Computed values

r2SCAN+rVV10 gives amorphous Ti-Hf-O (cation ratio Ti:Hf = 85:15) (remark: a learned potential made the glass) a Cahill-Watson-Pohl minimum thermal conductivity at T = 300 K of 1.1 W/(m K), a Cahill-Pohl lower limit to the thermal conductivity at high T of 1.3 W/(m K), a longitudinal wave velocity of 5.99 km s⁻¹ and a shear wave speed of 3.13 km s⁻¹.
r2SCAN+rVV10 gives amorphous SnGaZnInOx (Sn:Ga:Zn:In = 47:25:23:5) (remark: a learned potential made the glass) a Cahill-Watson-Pohl minimum thermal conductivity at T = 300 K of 0.99 W/(m K), a Cahill-Pohl lower limit to the thermal conductivity at high T of 1.1 W/(m K), a longitudinal wave velocity of 5.26 km s⁻¹ and a shear wave speed of 2.74 km s⁻¹.
r2SCAN+rVV10 predicts that amorphous SnGaZnOx (Sn:Ga:Zn = 57:33:10) (remark: a learned potential made the glass) has a Cahill-Watson-Pohl minimum thermal conductivity at T = 300 K of 1.0 W/(m K), a Cahill-Pohl lower limit to the thermal conductivity at high T of 1.2 W/(m K), a longitudinal wave velocity of 5.48 km s⁻¹ and a shear wave speed of 2.86 km s⁻¹.
r2SCAN+rVV10 predicts that amorphous C90Si10 at 3.235 g/cm³ (remark: a learned potential made the glass) has a Cahill-Watson-Pohl minimum thermal conductivity at T = 300 K of 1.9 W/(m K), a Cahill-Pohl lower limit to the thermal conductivity at high T of 4.9 W/(m K), a longitudinal wave velocity of 14.4 km s⁻¹ and a shear wave speed of 9.00 km s⁻¹.
r2SCAN+rVV10 gives amorphous silicon strontium oxide (Sr/(Si+Sr) = 0.24) (remark: a learned potential made the glass) a Cahill-Watson-Pohl minimum thermal conductivity at T = 300 K of 0.90 W/(m K), a Cahill-Pohl lower limit to the thermal conductivity at high T of 1.0 W/(m K), a longitudinal wave velocity of 4.96 km s⁻¹ and a shear wave speed of 2.88 km s⁻¹.
r2SCAN+rVV10 gives amorphous Ga–As–Te (30 at.% Ga, 6 at.% As and 64 at.% Te) (remark: a learned potential made the glass; its conductivities tend to be high) a Cahill-Watson-Pohl minimum thermal conductivity at T = 300 K of 0.28 W/(m K), a Cahill-Pohl lower limit to the thermal conductivity at high T of 0.28 W/(m K), a longitudinal wave velocity of 2.47 km s⁻¹ and a shear wave speed of 1.39 km s⁻¹.
r2SCAN+rVV10 predicts that amorphous Hf65Al27Si8 oxide (remark: a learned potential made the glass) has a Cahill-Watson-Pohl minimum thermal conductivity at T = 300 K of 0.99 W/(m K), a Cahill-Pohl lower limit to the thermal conductivity at high T of 1.1 W/(m K), a longitudinal wave velocity of 5.14 km s⁻¹ and a shear wave speed of 2.70 km s⁻¹.
r2SCAN+rVV10 gives amorphous HfBiSiOx (Hf:Bi:Si = 54:28:18) (remark: a learned potential made the glass) a Cahill-Watson-Pohl minimum thermal conductivity at T = 300 K of 0.76 W/(m K), a Cahill-Pohl lower limit to the thermal conductivity at high T of 0.81 W/(m K), a longitudinal wave velocity of 4.05 km s⁻¹ and a shear wave speed of 2.16 km s⁻¹.
r2SCAN+rVV10 gives amorphous ZrNbGeTeOx (Zr:Nb:Ge:Te = 69:21:5:5) (remark: a learned potential made the glass) a Cahill-Watson-Pohl minimum thermal conductivity at T = 300 K of 1.0 W/(m K), a Cahill-Pohl lower limit to the thermal conductivity at high T of 1.2 W/(m K), a longitudinal wave velocity of 5.60 km s⁻¹ and a shear wave speed of 3.00 km s⁻¹.
r2SCAN+rVV10 predicts that amorphous Hf52Si28La14Ti6 oxide (remark: a learned potential made the glass) has a Cahill-Watson-Pohl minimum thermal conductivity at T = 300 K of 0.91 W/(m K), a Cahill-Pohl lower limit to the thermal conductivity at high T of 1.0 W/(m K), a longitudinal wave velocity of 4.89 km s⁻¹ and a shear wave speed of 2.56 km s⁻¹.
r2SCAN+rVV10 predicts that amorphous AlMgZrOx (Al:Mg:Zr = 63:21:16) (remark: a learned potential made the glass) has a Cahill-Watson-Pohl minimum thermal conductivity at T = 300 K of 1.3 W/(m K), a Cahill-Pohl lower limit to the thermal conductivity at high T of 1.7 W/(m K), a longitudinal wave velocity of 7.17 km s⁻¹ and a shear wave speed of 3.97 km s⁻¹.
r2SCAN+rVV10 gives amorphous As35Ge13Se52 (remark: a learned potential made the glass; its conductivities tend to be high) a Cahill-Watson-Pohl minimum thermal conductivity at T = 300 K of 0.27 W/(m K), a Cahill-Pohl lower limit to the thermal conductivity at high T of 0.27 W/(m K), a longitudinal wave velocity of 2.25 km s⁻¹ and a shear wave speed of 1.20 km s⁻¹.
r2SCAN+rVV10 predicts that amorphous Si68Ca32 oxynitride with 54% N (remark: a learned potential made the glass) has a Cahill-Watson-Pohl minimum thermal conductivity at T = 300 K of 1.3 W/(m K), a Cahill-Pohl lower limit to the thermal conductivity at high T of 1.6 W/(m K), a longitudinal wave velocity of 7.46 km s⁻¹ and a shear wave speed of 4.15 km s⁻¹.
r2SCAN+rVV10 gives amorphous AlSiOx (Al:Si = 67:33) (remark: a learned potential made the glass) a Cahill-Watson-Pohl minimum thermal conductivity at T = 300 K of 1.3 W/(m K), a Cahill-Pohl lower limit to the thermal conductivity at high T of 1.6 W/(m K), a longitudinal wave velocity of 7.08 km s⁻¹ and a shear wave speed of 3.99 km s⁻¹.
r2SCAN+rVV10 predicts that amorphous BaTiTeOx (Ba:Ti:Te = 34:7:59) (remark: a learned potential made the glass) has a Cahill-Watson-Pohl minimum thermal conductivity at T = 300 K of 0.48 W/(m K), a Cahill-Pohl lower limit to the thermal conductivity at high T of 0.49 W/(m K), a longitudinal wave velocity of 2.99 km s⁻¹ and a shear wave speed of 1.57 km s⁻¹.
r2SCAN+rVV10 gives amorphous TaAlHfOx (Ta:Al:Hf = 40:31:29) (remark: a learned potential made the glass) a Cahill-Watson-Pohl minimum thermal conductivity at T = 300 K of 0.93 W/(m K), a Cahill-Pohl lower limit to the thermal conductivity at high T of 1.0 W/(m K), a longitudinal wave velocity of 4.83 km s⁻¹ and a shear wave speed of 2.62 km s⁻¹.